1. Cu2SiS3 in Cmc21, +1.5% biaxial strain in the (010) plane: PET-OMat-S (machine-learned potential) volume 18.1 Å³ per atom